Computed values

formula, system, method, e²qQ/h of ⁷³Ge [MHz], spin-up minus spin-down electron count in the atom's Voronoi cell [electrons]
tetragonal germanium oxide, "Pd_{Ge}, charge -1, spin 1/2, about C2h symmetry, nucleus: Ge with 6 O at 1.87 to 1.92 Å, 3.42 Å from the atom with the most spin, mean of 2 alike", PBEsol on HSE06 geometries, 12.2, 0.001